At the r²SCAN+rVV10 level, a shorted capacitor of tetragonal (P4mm) KNbO3 (001) between Co-ended CoAl(001) electrodes (16 cation planes thick, ending in NbO2 below and KO above, CsCl-type CoAl strained to fit the film, abrupt single-domain model, polarized toward the top interface) (remark: not checked against measurements) shows an out-of-plane strain in the film's middle (relative to the bulk at the same in-plane lattice) of -0.6 % and a mean out-of-plane polar cation-anion offset in the bulk of 0.14 Å.